r2SCAN+rVV10//rev-vdW-DF2 gives the reaction IrH(PF3)4(g) + 9/2 O3(g) → Ir(s) + 4 POF3(g) + 9/2 O2(g) + 1/2 H2O(g) (remark: this method missed its lab check, putting depositions too far uphill) an electronic reaction energy of -18.83 eV, a reaction free energy with each gas at 1 bar (200 °C) of -21.03 eV, a reaction free energy with each gas at 1 bar (300 °C) of -21.50 eV and a reaction free energy with each gas at 1 bar (400 °C) of -21.95 eV.
rev-vdW-DF2 gives the reaction MoF6(g) + SiH2I2(g) → Mo(s) + SiF4(g) + 2 HF(g) + 2 I(g) (remark: this method missed its lab check, putting depositions too far uphill) an electronic reaction energy of -0.13 eV, a reaction free energy with each gas at 1 bar (200 °C) of -1.65 eV, a reaction free energy with each gas at 1 bar (300 °C) of -1.99 eV and a reaction free energy with each gas at 1 bar (400 °C) of -2.32 eV.
rev-vdW-DF2 gives the reaction Rh(cod)Cp(g) + 69/4 O2(g) → Rh(s) + 13 CO2(g) + 17/2 H2O(g) (cod: 1,5-cyclooctadiene) (remark: this method missed its lab check, putting depositions too far uphill) an electronic reaction energy of -71.82 eV, a reaction free energy with each gas at 1 bar (200 °C) of -73.50 eV, a reaction free energy with each gas at 1 bar (300 °C) of -73.93 eV and a reaction free energy with each gas at 1 bar (400 °C) of -74.38 eV.
optB88-vdW//rev-vdW-DF2 gives the reaction Ru(acac)3(g) + 24 O3(g) → Ru(s) + 15 CO2(g) + 21/2 H2(g) + 24 O2(g) (acac: acetylacetonate) (remark: this method missed its lab check, putting depositions too far uphill) an electronic reaction energy of -78.31 eV, a reaction free energy with each gas at 1 bar (200 °C) of -95.68 eV, a reaction free energy with each gas at 1 bar (300 °C) of -98.95 eV and a reaction free energy with each gas at 1 bar (400 °C) of -102.20 eV.